CaO2 [I4/mmm, tetragonal] / SCAN (remark: doubtful: it includes the strain energy of another functional's geometry) / formation energy per atom: -2.17 eV/atom [measured: formation enthalpy -652.7 kJ/mol (298 K)]
ZrSnPtSe6 [P3m1, trigonal] / rVV10 / mean density of states in a window of roughly ±0.2 eV centred on EF: 0.143 states/eV per atom / polycrystalline shear modulus in the Voigt-Reuss-Hill approximation: 21.00 GPa / Young's modulus (Voigt–Reuss–Hill average): 53.61 GPa / elastic constant C11: 113.7 GPa / elastic constant C12: 33.52 GPa / elastic constant C13: 20.53 GPa
LaRhP [P63/mmc] / vdW-DF3-opt2 / bulk modulus K: 121 GPa
VCuCd2 [P4/mmm, tetragonal] / TM / magnetization M: 0.00 Bohr magnetons per atom
SrCuTe2 [Cmcm, orthorhombic] / PBEsol / formation energy per atom: -0.74 eV/atom
NdMgPO [R-3m, rhombohedral], (11-20) in-plane biaxial strain of +1.6% / PBEsol / c: 31.40 Å / density: 4.805 g/cm³ / average distance from each atom to its closest neighbor: 2.394 Å / d_min(Mg–first shell): 2.481 Å / first-shell Mg bond distance (max.): 3.016 Å / strain perpendicular to the (11-20) plane: -1.267 %
Cs2MnF4 [I4/mmm, tetragonal] / r2SCAN (remark: not the ground state) / hole effective mass (harmonic mean over directions): 1.282 m₀ / polycrystalline shear modulus in the Voigt-Reuss-Hill approximation: 15.56 GPa / Young's modulus (Voigt–Reuss–Hill average): 41.07 GPa / elastic constant C11: 67.86 GPa / elastic constant C12: 27.48 GPa / elastic constant C13: 23.22 GPa
ordered Mg0.5Cd0.25Zn0.25O [P3m1, trigonal] / PBEsol / electron band mass: 0.24 m₀
TiPt2Al [P4/mmm, tetragonal] / PBEsol / formation energy per atom: -0.98 eV/atom
In4Ga2P3As3 [P-4m2] / TPSSh / theoretical direct band gap: 0.880 eV
NaH [Fm-3m, cubic] / PBEsol / polycrystalline shear modulus in the Voigt-Reuss-Hill approximation: 20.44 GPa / Young's modulus (Voigt–Reuss–Hill average): 47.81 GPa / elastic constant C11: 47.80 GPa / elastic constant C12: 12.30 GPa / elastic constant C44: 22.45 GPa
Ta2VSiC4 [P3m1, trigonal] / PET-OMat-S (machine-learned potential) / bulk modulus K: 192 GPa
ordered Mg0.25Cd0.25Hg0.5Se [Amm2, orthorhombic] / r2SCAN / configurational energy (I-42m ordering taken as zero): 1.026 meV per atom
ordered AgIn0.5Ga0.5O2 [P-3m1, trigonal] / WC / theoretical bandgap: 0.35 eV
Pb2AlNbO6 [Fm-3m, cubic] / rSCAN (remark: doubtful) / electron band mass: 0.66 m₀
Bi2WO6 [Aea2, orthorhombic], -4.5% equibiaxial strain in (001), other strain components zero / PBEsol (remark: doubtful) / electron band mass: 1.20 m₀
KLi2LaBi2 [P-3m1] / r2SCAN / hole effective mass (harmonic mean over directions): 0.253 m₀ / polycrystalline shear modulus in the Voigt-Reuss-Hill approximation: 20.46 GPa / Young's modulus (Voigt–Reuss–Hill average): 47.66 GPa / elastic constant C11: 67.89 GPa / elastic constant C12: 7.32 GPa
Ag2CuF4 [Cmce], -0.5% biaxial strain in the (001) plane / SevenNet-0 (machine-learned potential) (remark: doubtful: it relaxed to a cell whose proportions differ from the given one's by over 8%) / energy relative to the unstrained structure: 0.077 meV per atom / avg. in-plane stress (+ = tension): -0.153 GPa
Cd2MgS3 [Cc] / r2SCAN / bulk modulus K: 61 GPa
TiRh2B4 [Immm, orthorhombic] / PBEsol / volume per atom: 9.1 Å^3/atom
Ni8Mg [I4/mmm, tetragonal] / r2SCAN / theoretical bandgap: 0.00 eV
CaNi2GeSi [P4/nmm, tetragonal], constrained to the CaPt2GeSi lattice / r2SCAN / bulk modulus K: 48 GPa
AlSe, sheet, +2% biaxial strain in its plane / MACE-MPA-0 (machine-learned potential) / lowest ω_opt(Γ) (< 0 if imaginary): 58.58 1/cm
CoCu [P-3m1, trigonal] / LDA / formation energy per atom: 0.05 eV/atom
Ag2PbVO4 [P-6m2, hexagonal] / PBEsol / magnetization M: 0.12 Bohr magnetons per atom
GeBi2Sb2Se7 [P-3m1] / r2SCAN (remark: doubtful: it includes the strain energy of another functional's geometry) / formation energy per atom: -0.31 eV/atom
SrCaPt4Sb4 [P4mm], +1.5% biaxial strain in the (001) plane / OFR2 / volume per atom: 23.0 Å^3/atom
Os8Al [I4/mmm, tetragonal] / optB88-vdW (remark: doubtful: it includes the strain energy of another functional's geometry) / formation energy per atom: 0.48 eV/atom
SrRhNiBiSb [P4/nmm, tetragonal] / LDA (VWN) / mean density of states in a window of roughly ±0.2 eV centred on EF: 0.708 states/eV per atom
Ir7Cd [Fm-3m, cubic] / r2SCAN / formation energy per atom: 0.11 eV/atom
UPt5Al2 [I4/mmm, tetragonal] / HISS / theoretical bandgap: 0.00 eV
Ag9Zn [Pmmm, orthorhombic] / MGGAC (remark: doubtful: the k-mesh, or the interpolation on it, may be too coarse) / mean density of states in a window of roughly ±0.2 eV centred on EF: 0.272 states/eV per atom